DFT results

Calculations on the reaction Si-H* + Hf(NEtMe)4 → Si-NEtMe* + HfH(NEtMe)3 (ligand's swap with surface hydrogen) on Si(100)-2×1 with both atoms of every dimer capped by a single H (surface cell area 1.18 nm²) with transition-state theory on HSE06-D3(BJ)//r²SCAN+rVV10 (remark: not checked against measurements; crowded by its periodic images; the products lie above the transition state) yield a log10 of the rate constant of crossing the barrier in s⁻¹ (from the adsorbed state, 100 °C) of 0.1, a log10 of the rate constant of crossing the barrier in s⁻¹ (from the adsorbed state, 200 °C) of 2.8, a log10 of the rate constant of crossing the barrier in s⁻¹ (from the adsorbed state, 300 °C) of 4.5 and a log10 of the rate constant of crossing the barrier in s⁻¹ (from the adsorbed state, 400 °C) of 5.7.

Calculations on the reaction O-Hf(NEtMe)3* + N2H4 → O-Hf(NEtMe)2(NHNH2)* + HNEtMe (co-reactant's ligand exchange; following O-H* + Hf(NEtMe)4 → O-Hf(NEtMe)3* + HNEtMe; the grafted Hf is bonded to one O and one OH of the surface) on alpha-cristobalite SiO2 (101) surface, single silanol coverage 4.9 /nm² (surface cell area 1.63 nm²) with transition-state theory on r²SCAN+rVV10 (remark: this method missed its lab check on barriers; a barrierless path may exist; a higher saddle may lie on the way; a lower path may exist) yield a log10 of the rate constant of crossing the barrier in s⁻¹ (from the adsorbed state, 400 °C) of 4.1.

Calculations on the reaction SbH3(g) → SbH2* + H* (dissociative adsorption) at the two atoms of one dimer (bare Ge and bare Ge) on otherwise hydrogen-covered silicon (001)-(2×1) surface (surface cell area 2.36 nm²) with transition-state theory on r²SCAN+rVV10 (remark: this method missed its lab check on barriers) yield a log10 of the rate constant of crossing the barrier in s⁻¹ (from the adsorbed state, 800 °C) of 10.1 and a log10 of the rate constant of crossing the barrier in s⁻¹ (from the adsorbed state, 1000 °C) of 10.4.

Calculations on the etch step HCl(g) → Cl (on 1 Si) + H (on 1 N) (HCl splitting its H-Cl bond, starting over Si and N) on bare β-Si3N4(10-10) (1.32 nm² cell) with transition-state theory on RPBE//r²SCAN+rVV10 (remark: not checked against measurements; a barrierless path may exist) yield a log10 of the rate constant of crossing the barrier in s⁻¹ (from the adsorbed state, 25 °C) of 10.8 and a log10 of the rate constant of crossing the barrier in s⁻¹ (from the adsorbed state, 250 °C) of 11.5.